According to r²SCAN+rVV10, Ba12MoSn4P10Cl (P1) has a formation energy of -0.99 eV per atom.